aluminum arsenite (No. 148) | G0W0@r2SCAN | G0W0 Fermi surface complexity factor for holes: 1.0 | mh* (G0W0, lightest direction): 0.97 mₑ | assured G₀W₀ valence-band complexity factor: 1.0 | assured hole DOS mass mdh from single-shot GW: 1.23 mₑ
Heusler ScPd2In | r2SCAN meta-GGA | clean-limit London penetration depth (r2SCAN, with any spin-orbit correction): 40 nm | r2SCAN superconducting coherence length in the clean limit, including any spin-orbit correction: 1727 nm | λ⟨ω²⟩ (r2SCAN, with any SOC correction): 68 meV² | logarithmic average phonon frequency ω_log in r2SCAN, including any spin-orbit correction: 9.3 meV | depairing current density Jd of the defect-free crystal: 3.6 MA/cm²